DFT results

Y₅Al₃N₈ [C2/m]
functional: PET-OMat-S (machine-learned potential)
atomic volume: 13.0 Å³/atom